Simulation summary

formula	symmetry	system	method	remark	result
In2O3 in the amorphous phase	-	O atom (bonded to 4 In at 2.12 to 2.47 Å), defect-free quenched configuration #3	r²SCAN	such values missed their lab check; a learned potential made the glass	¹⁷O quadrupolar coupling constant C_Q -2.39 MHz; EFG asymmetry parameter η 0.71
Co_Al at the Σ5 (310)[001] STGB of CsCl-type NiAl	-	solute on the roomiest Al site, 0.78 nm² of boundary per solute atom	r²SCAN	not checked against measurements	segregation energy relative to a substitutional site in bulk NiAl (negative = favorable segregation) 0.05 eV
methyl-terminated amorphous SiO2 with residual OH (2.8 Si-CH3 and 1.4 OH per nm²), a model of SiOCH	-	reaction C-H* + RuO4 → C-(RuO4·H)* at a full inhibitor layer of acetic acid (bound by AcOH + OH* → C2H3O2* + H2O; 0.7 per nm²), 1.45 nm² periodic slab model	r2SCAN+rVV10	not checked against measurements; one patch of a glass that a learned potential made; the slab may have a lower form	ΔE‡ relative to the separated reactants 0.75 eV; activation barrier from the adsorbed state 1.36 eV; shift of the transition-state energy by the inhibitor, inhibited less uninhibited surface, each at its best site -0.03 eV; ΔE_rxn (separated reactants → adsorbed products) -0.92 eV
C54 titanium disilicide	Fddd, orthorhombic	W substituting for Ti	PBEsol	not checked against measurements	formation energy change ΔE_form for a -1.5% hydrostatic change in cell volume -37 meV; formation energy change ΔE_form for a +1.5% hydrostatic change in cell volume 39 meV; formation energy relative to the unstrained crystal at -2% biaxial strain in the (001) plane -81 meV; formation energy relative to the unstrained crystal at +2% biaxial strain in the (001) plane 77 meV; strain-induced shift in formation energy, uniaxial stress along [100], ε = -1% -16 meV; strain-induced shift in formation energy, uniaxial stress along [100], ε = +1% 16 meV
P21/c Hf0.5Zr0.5O2 with 6.25% of the cations replaced by Sr, charge-balanced by O vacancies at 3.12% site concentration	-	zero pressure, one Hf15Zr15Sr2O62 SQS	HSE06	not checked against measurements	pseudocubic short-axis length 5.148 Å; median of the three pseudocubic lattice parameters 5.228 Å; largest pseudocubic lattice parameter 5.327 Å
amorphous InGaZnO4 of low density (4.75 g/cm³)	-	Zn atom (bonded to 4 O; 3.36 Å from the defect) at interstitial H (charge +1; as a hydroxyl; nearest metals In at 2.6 Å, In at 2.6 Å, Ga at 2.8 Å, Zn at 3.4 Å and In at 3.5 Å)	HSE06 on r2SCAN geometries	such values missed their lab check; a learned potential made the glass	nuclear quadrupole coupling constant C_Q of ⁶⁷Zn 10.9 MHz
amorphous Al2O3 with 7.2 OH per nm²	-	reaction [C2F3O2]* + Mo(CO)6 → [C2F3O2]Mo(CO)5* + CO at a full inhibitor layer of CF3COOH (bound by CF3COOH + OH* → C2O2F3* + H2O; 3.6 per nm²), 1.11 nm² cell	HSE06-D3(BJ)//r2SCAN+rVV10	not checked against measurements; an unconfirmed saddle; one patch of a glass that a learned potential made; the slab has a lower form	ΔE‡ relative to the separated reactants 1.12 eV; activation barrier from the adsorbed state 1.66 eV
unsupported (-101) nanosheet comprising 8 cationic layers of m-HfO2 (P21/c)	-	HCl uptake: 1 per 35 Å² per face	r2SCAN+rVV10	the same calculation in HSE06 missed its lab check; sensitive to the arrangement of H; the k-mesh can miss a band edge	ionization energy from the bulk VBM averaged over both surfaces 8.14 eV